a-Al2O3 (7.2 OH/nm²), band of the bend of OH bonded to Al (mixed with the Al-O stretch of OH bonded to Al; the higher in wavenumber of 2 such; 2 modes per cell), A_cell = 1.1 nm² by r2SCAN+rVV10 (remark: one small patch, and a learned potential made the glass) -> share of the named motion in the band 43 %
SiO2(101) (α-cristobalite), 4.9 nm⁻² single silanols + 4.9 nm⁻² added HCl, one impact of a neutral 25 eV Ar atom, normal incidence, aimed 0.1 Å from the highest Si atom, on a line passing 1.42 Å from Cl 2.3 Å above the top and 0.07 Å from H 0.8 Å above the top, slab at 0 K by RPBE on r2SCAN geometries (remark: not checked against measurements; one trajectory, not a mean) -> lasting energy change (of the relaxed slab and whatever left it, at rest, over the untouched slab and the free projectile) 0.57 eV
SiH(NMe2)3 adsorbed on amorphous HfO2 with 6.7 F per nm², molecular adsorbate, areal density 0.84 nm⁻² by RPBE-D3//r2SCAN+rVV10 (remark: not checked against measurements; one small patch, and a learned potential made the glass; the surface is metastable, as it has a lower form) -> adsorption energy (negative if bound) -1.63 eV
wurtzite aluminium nitride, lithium atom occupying an aluminum lattice site neighboring a zinc atom occupying an aluminum lattice site (Li_Al–Zn_Al), charge 0, spin 3/2, about Cs symmetry, nucleus: Al with 4 N at 1.87 to 1.89 Å, 1.89 Å from the atom with the most spin, mean of 2 alike, the lower in isotropic coupling's size of 2 such by DD-PBE0 on HSE06 geometries -> quadrupole coupling eQVzz/h of ²⁷Al 4.05 MHz, net spin on the atom (in its Voronoi cell) -0.002 electrons
Co replacing Si at the (211) twin in C11b-structured MoSi2, area per solute atom of 0.85 nm² by DFT (PBEsol) (remark: not checked against measurements; the solute relaxes over 1 Å off that site) -> segregation energy from a substitutional site in bulk MoSi2 (negative if bound) (most stable site) -2.43 eV
bixbyite In2O3 (space group Ia-3), Mg on In's site next to a vacancy of In, on the In site with 6 O neighbours at a mean 2.18 Å and the In site with 6 O neighbours at a mean 2.19 Å, net spin 3 μB at charge +1 and 2 μB at charge 0 by r2SCAN meta-GGA (remark: the same atoms are lower as another defect; the host also self-traps holes; such energies were too low in their lab check) -> vertical photoionization energy (hole release from charge +1) 0.69 eV
elementary step CH3CH2I* → CH2CH2I* + H* on F-covered Ru(0001) with 11.8 preadsorbed F atoms per nm², lateral cell area: 1.02 nm² by rev-vdW-DF2 (remark: this method missed its lab check on clean surfaces' barriers; the barrier may be far too high, as the path may not begin at the reactant's lowest pose) -> activation barrier from the adsorbed reactant 1.82 eV, reverse activation barrier from the separately adsorbed products 0.14 eV, energy of the transition state relative to the gas-phase reactant 0.45 eV
β-gallium sesquioxide (space group C2/m), magnesium atom occupying a gallium lattice site neighboring the gallium vacancy (Mg_Ga–V_Ga), 4-fold O-coordinated Ga site (mean distance 1.84 Å) and 6-fold O-coordinated Ga site (mean distance 2.00 Å), total magnetic moment 2 μB for q = -2 and 1 μB for q = -3, metastable configuration for q = -3 by HSE06 hybrid DFT (remark: the pair isn't bound at some charges; its two charges lie on unlike sites) -> transition level above valence band (-2/-3) 2.61 eV, transition level below conduction band (-2/-3) 1.59 eV
O-site N with added H close to the a-SiO2/a-InGaZnO4 interface, 1.3 Å into the a-SiO2 from interface 1 by r2SCAN meta-GGA (remark: one site in one model; one charge is only metastable; the passivant doesn't stay bonded at the defect; the same calculation in HSE06 missed its lab check) -> transition level above valence band of amorphous InGaZnO4 (+1/0) -0.30 eV
amorphous indium gallium oxide with an atomic In:Ga ratio of 1:5, Ga atom (bonded to 4 O; 2.31 Å from the defect) at interstitial H (charge +1; as a hydroxyl; nearest metals Ga at 2.3 Å, In at 2.4 Å, Ga at 2.5 Å, In at 2.7 Å and Ga at 2.8 Å) by r2SCAN meta-GGA (remark: such values missed their lab check; a learned potential made the glass) -> quadrupole coupling C_Q of ⁷¹Ga 27.0 MHz, field-gradient asymmetry η 0.05
surface reaction CH3CH(CH3)NCHCHNC(CH3)CH3_ads → CH3C(CH3)NCHCH_ads + CH3CH(CH3)N_ads on Ni2Al3(10-11), Al termination by RPBE//rev-vdW-DF2 -> activation barrier from the adsorbed reactant 1.14 eV
the gas-phase protolysis W(OH)2Cl3 + H2O → W(OH)3Cl2 + HCl by ωB97M-V//ωB97X-D3(BJ) (remark: this method missed its lab check on activation energies; the saddle lies below the separated products; strong spin-orbit coupling is left out) -> activation enthalpy at 298 K (from separated reactants, doublet path) 3.8 kJ/mol
hydrogen-terminated silicon (100)-(2×1) with one hydrogen atom at each end of every dimer, band of the Si-C stretch of CH2 bonded to C and Si (one mode per cell) at the reacting site after the step Si-H* + Si(nPr)Cl3 → Si-Si(nPr)Cl2* + HCl, A_cell = 1.2 nm² by DFT (PBEsol) (remark: not checked against measurements; the product may have lower forms) -> infrared intensity (per cell, field normal to the surface) 6.6 km/mol
a-InGaZnO (In:Ga:Zn = 10:1:1), O atom (neighbours In at 2.07 Å (which has 4 O), In at 2.14 Å (5 O), In at 2.17 Å (5 O); 2.42 Å from the defect) at an O vacancy (charge 0; the missing O was bonded to 4 In; nearest metals In at 1.8 Å, In at 2.0 Å, In at 2.4 Å, In at 2.7 Å and In at 3.9 Å), spectrum broadened by 1 eV, photon energies calibrated using the experimental ZnO peak by LAK with a full core hole on r2SCAN geometries (remark: such values missed their lab check; a learned potential made the glass) -> onset of the O K-edge absorption (where the cross-section reaches 0.25 Mb) 530.72 eV, centroid of the O K-edge absorption (over 528 to 548 eV) 538.01 eV, peak energy of the O K-edge absorption (1st of 4 peaks) 532.5 eV, peak energy of the O K-edge absorption (2nd of 4 peaks) 536.8 eV, peak energy of the O K-edge absorption (3rd of 4 peaks) 538.1 eV, peak energy of the O K-edge absorption (4th of 4 peaks) 539.9 eV
reaction Zr(CH3O)(MeCp)2(CH2)* → Zr(CH3O)(MeCp)2* + CH2* on Al-terminated D023-ZrAl3(110) by r2SCAN+rVV10//rev-vdW-DF2 (remark: the same calculation in rev-vdW-DF2 missed its lab check; no saddle, and the path may rise further) -> energy of the proposed path's top above the adsorbed reactant 1.18 eV
amorphous gallium zinc oxide with an atomic Ga:Zn ratio of 1:5, O atom (neighbours Zn at 1.90 Å (which has 3 O), Zn at 1.93 Å (3 O), Zn at 1.95 Å (5 O), Zn at 2.04 Å (5 O)), pristine structure from quench run 2, 1 eV line broadening, absolute energy scale set by the measured peak of ZnO by LAK with a full core hole on r2SCAN geometries (remark: not checked against measurements; a learned potential made the glass) -> peak cross-section of the O K-edge absorption (1st of 4 peaks) 0.78 Mb, peak cross-section of the O K-edge absorption (2nd of 4 peaks) 0.98 Mb, peak cross-section of the O K-edge absorption (3rd of 4 peaks) 0.53 Mb, peak cross-section of the O K-edge absorption (4th of 4 peaks) 0.39 Mb
bilayer of WSiGeN4 (N-Si-N-W-N-Ge-N from the bottom) on WSiGeN4 (N-Ge-N-W-N-Si-N from the bottom) sliding from AbBcBbA BaAcAaB to AbBcBbA CbBaBbC stacking, stacking order: bottom → top, anions: uppercase by DFT-LDA (remark: not checked against measurements; the LDA lacks long-range dispersion) -> interlayer binding energy (in AbBcBbA BaAcAaB stacking) 14.10 meV/Å²
amorphous In-Zn oxide (In:Zn = 1:5), O atom (bonded to 4 Zn; 3.29 Å from the defect) at an O vacancy with one H 3.5 Å away (charge -1; as H on metal; the missing O was bonded to 1 In and 3 Zn; the metals nearest to the vacant site are In at 1.6 Å, Zn at 1.9 Å, Zn at 2.6 Å, Zn at 2.6 Å and Zn at 3.0 Å) by r2SCAN meta-GGA (remark: such values missed their lab check; a learned potential made the glass; metals trap two of the electrons, and in HSE06 such forms are almost never as stable as charge +1; includes a lasting rearrangement of the glass) -> quadrupole coupling C_Q of ¹⁷O 1.48 MHz, field-gradient asymmetry η 0.64
reaction RuCp2* → Ru(cyclo[CCHCHCHCH])(Cp)* + H* on Al/Ru-terminated RuAl(110) by r2SCAN+rVV10//rev-vdW-DF2 (remark: this method puts whole depositions too far uphill; an adsorbate's ring lies on the surface, and has nearly left its metal; the slab's lower magnetic state isn't used) -> reaction energy (each species adsorbed separately) -2.13 eV
amorphous In-Ga-Zn oxide (In:Ga:Zn = 2:1:3), In atom (neighbours O at 2.07, 2.22, 2.24 and 2.29 Å; H at 1.78 Å; nearest metal In at 3.29 Å; 1.78 Å from the defect) at an O vacancy holding two H (charge +2; as one H on metal and a hydroxyl; the missing O was bonded to 3 In and 1 Zn; nearest metals In at 2.0 Å, Zn at 2.3 Å, In at 2.4 Å, In at 2.8 Å and Zn at 2.8 Å) by r2SCAN ΔSCF (remark: not checked against measurements; a learned potential made the glass; without the cell's charged background, about 0.2 eV higher per unit of positive charge) -> core-level In 3d binding-energy shift (relative to its element's mean in the defect-free film) 0.40 eV
Rh(acac)(CO)2 adsorbed on Rh(211) precovered with 4.5 Si per nm², 1.78 nm² cell, acac: acetylacetonate by optB88-vdW//rev-vdW-DF2 (remark: the same calculation in rev-vdW-DF2 missed its lab check on clean surfaces) -> adsorption energy (negative if bound) -3.44 eV
4H-carborundum (space group P6_3mc), carbon on the silicon site neighboring silicon on the carbon site (C_Si–Si_C), 4H polytype, charge +1, spin 1/2, on the hexagonal site of C and the quasi-cubic site of Si, about Cs symmetry, nucleus: Si with 4 C at 1.88 to 1.90 Å, 4.84 Å from the atom with the most spin, mean of 2 alike by r2SCAN on HSE06 geometries (remark: rough, as it's sensitive to the k-mesh; the isotropic part lacks core polarization) -> isotropic ²⁹Si hyperfine coupling a 4.53 MHz, axial ²⁹Si hyperfine coupling b (A∥ = a + 2b) -4.11 MHz
amorphous indium zinc oxide with an atomic In:Zn ratio of 5:1, O atom (bonded to 3 In at 2.03 to 2.17 Å), defect-free, melt-quenched sample 5 by r2SCAN meta-GGA (remark: such values missed their lab check; a learned potential made the glass) -> quadrupole coupling C_Q of ¹⁷O 5.45 MHz, field-gradient asymmetry η 0.41
diffusion of titanium along the Σ3 (112)[1-10] symmetrical tilt grain boundary in body-centered cubic molybdenum by RPBE (remark: the same calculation in r2SCAN missed its lab check) -> segregation energy from its most stable site in bulk Mo (negative if bound) 0.11 eV
a regular Si-O bond near the interface of orthorhombic HfO2(100) on amorphous SiO2, 0.6 Å into the amorphous SiO2 from interface 1, total charge 0, reaction: among the atoms of Si-O + H2O, a step that breaks Hf-O, Hf-O and O-H and forms Hf-O and O-H by RPBE (remark: one path at one site in one model; not checked against measurements) -> energy of the initial state relative to the neutral site alone and H2O in the gas -0.48 eV, energy of the final state relative to the neutral site alone and H2O in the gas 1.12 eV
SiO2/GaN structure with polar interfaces, O vacancy (charge 0; 4.1 Å into the amorphous SiO2 from the interface at the N face (000-1) of GaN; nearest its centre are Si at 1.2 Å, Si at 1.5 Å and O at 2.1 Å) in a stack by PBEsol on HSE06 geometries (remark: atoms' shifts narrowly missed their lab check; one small model of the interface) -> initial-state Si 2p binding-energy shift caused by the defect (mean over 3 atoms 3.6 Å from the defect's centre) -0.01 eV, initial-state O 1s binding-energy shift caused by the defect (one atom 3.7 Å from the defect's centre) 0.01 eV
gaseous Zr(NMe2)3(SMe)⁺, doublet, cation of: tris(dimethylamido)(methanethiolato)zirconium by ωB97X-D3(BJ) -> Hirshfeld charge on the Zr atom 0.64 e, least positive Hirshfeld charge on one dimethylamido ligand 0.00 e, most positive Hirshfeld charge on one dimethylamido ligand 0.40 e, Hirshfeld charge on the methanethiolato ligand -0.05 e, Hirshfeld spin population on the Zr atom -0.01, lowest Hirshfeld spin population on one dimethylamido ligand 0.00
threefold-coordinated Si atom with one dangling bond and three O neighbours, near the interface between SiO2 and Si(110), 4.3 Å into the amorphous SiO2 from interface 2, total charge 0, reaction: Si-H + H2O → Si-OH + H2 by RPBE (remark: one path at one site in one model; may include a change elsewhere in the stack; not checked against measurements) -> reverse barrier 1.99 eV
nickel (space group Fm-3m), suspended 0.46 nm diameter [110]-oriented nanowire, 4 atoms/cell by r2SCAN on rescaled PBEsol geometries (remark: this method missed its lab check on elements' work functions) -> work function 4.32 eV
cluster of 2 Ta atoms on a MoSe2 monolayer, lowest-energy structure found, unreacted with the surface by HSE06+D3(BJ)//r2SCAN+rVV10 (remark: the same calculation in r2SCAN+rVV10 missed its lab check; rests on an intact structure that is metastable against reacting with the surface; the flat form isn't level) -> binding energy per atom against isolated adatoms (positive if bound) 1.01 eV, energy to detach one atom as an isolated adatom 2.03 eV, binding energy per atom against free atoms (positive if bound) 3.53 eV
polar orthorhombic (Pca2_1) ZrO2, Mg on 3.12% of cation sites, compensating O vacancies on 1.56% of O sites, uncompensated O vacancies on 1.56% of O sites, fully relaxed, single Zr31MgO62 SQS by r2SCAN+rVV10 (remark: not checked against measurements) -> Hill bulk modulus 203 GPa, Hill shear modulus 100 GPa
tantalum(III) nitride (space group P-62m), V_Ta–S complex, most stable of the nonequivalent Ta vacancy sites, S with 1 Ta and 3 N neighbors, including vacancy formation, S uptake from H2S with H2 evolution, Ta chemical potential set by pure Ta by r2SCAN meta-GGA (remark: not checked against measurements) -> solution energy (without zero-point energy) 5.72 eV, solution energy (with zero-point energy) 5.62 eV